crystal	space group	theory	formation energy [eV/atom]	experiment
C2CaCdO6	R-3, rhombohedral	DFT (r2SCAN)	-1.97	-
Ga2GeSe	I-42d	r²SCAN+rVV10	-0.34	-
CSnZr2 MAX phase	-	DFT (r2SCAN)	-0.88	-
Al2MnSi	P63/mmc, hexagonal	DFT (r2SCAN)	-0.19	-
Al6O12Sr4Te sodalite	-	DFT (r2SCAN)	-3.23	-
CaPbF4	P4/mmm	DFT (r2SCAN)	-3.38	-
Co3InSn2	P6/mmm	DFT (PBEsol)	-0.10	-
Be4OS3	Pmn21, orthorhombic	DFT (r2SCAN)	-1.53	-
ordered MgTe0.5Se0.5	R3m, rhombohedral	r²SCAN+rVV10	-1.21	-
CaMg5Zn2	Immm, orthorhombic	DFT (r2SCAN)	-0.11	-
O5Te2	P21, monoclinic	DFT (r2SCAN)	-1.00	-
HfSe4Ta	P3m1, trigonal	r²SCAN+rVV10	-1.19	-
Fe4Co5	I4/mmm	DFT (r2SCAN)	-0.14	-
AlCo2Tm2	Immm, orthorhombic	DFT (r2SCAN)	-0.35	-
FeGe2Mn3	Ibam, orthorhombic	DFT (r2SCAN)	-0.16	-
KOs2O6	Fd-3m	DFT (r2SCAN)	-1.31	-
K2Cd3F8	R-3m	DFT (r2SCAN)	-2.61	-
IrZnZr2	P21/m, monoclinic	DFT (r2SCAN)	-0.69	-
Au2PdZr	Pmmn, orthorhombic	DFT (r2SCAN)	-0.67	-
Ba3Mo2O9	R-3m, rhombohedral	DFT (r2SCAN)	-2.79	-
Te3Y2	R-3m, rhombohedral	r²SCAN+D4	-1.62	-
tetragonal InSe2Tl	I4/mcm, tetragonal	DFT (r2SCAN)	-0.68	-
rock-salt HfN	-	DFT (r2SCAN)	-1.92	formation enthalpy = -88.2 kcal/mol (B1, 298 K)
Eu3InO	Pm-3m	DFT (r2SCAN)	-1.52	-